Calculated properties

PBEsol gives CuAl3 intermetallic in Cmmm a density of states within about 0.2 eV of the Fermi energy of 0.348 states/eV per atom, a mean Fermi velocity ⟨v_F⟩ of 11.31 10⁵ m/s, a modulus of rigidity (Hill average) of 51.48 GPa, a VRH-averaged elastic modulus E of 133.4 GPa, a VRH Poisson's ratio of 0.295 and a longitudinal sound speed in the polycrystalline material of 6.570 km s⁻¹.
r2SCAN+D3(BJ) predicts that arsenolite (As2O3) in Fd-3m has a calculated density of 4.048 g/cm³, an avg. NN distance r_NN of 1.805 Å, a unit cell dimension a of 10.91 Å and an avg. NN distance at the As site (3 neighbors) of 1.805 Å. Experiment gives it a density of 3.86 g/cm³ (arsenolite, 298 K) and a = 11.075 Å (arsenolite).
PET-OMat-S (machine-learned potential) gives cobalt aluminum tin sulfide (Co3AlSnS2) in R-3m a min. optical phonon freq. at Γ (imag. as negative) of 92.21 cm⁻¹.
PBEsol gives Ba2Zr6BCl17 in I4/m (+1.2% isotropic strain within the (110) plane) (remark: doubtful) a hole effective mass (harmonic mean over directions) of 2.166 m₀.